Simulation summary

Crystal & Symmetry & System & Functional & Length of the most stretched Cu–Cu bond at 0% shear strain [Å] & Length of the most stretched Cu–Cu bond at 1.4% shear strain [Å] & Length of the most stretched Cu–Cu bond at 3.5% shear strain [Å] & Length of the most stretched Cu–Cu bond at 7% shear strain [Å] & Length of the most stretched Cu–Cu bond at 10.5% shear strain [Å] & Length of the most stretched Cu–Cu bond at 14% shear strain [Å] \\
\hline
copper & Fm-3m & shear plane (110), shear direction [001], remaining stresses zero & r²SCAN & 2.527 & 2.539 & 2.559 & 2.595 & 2.634 & 2.675 \\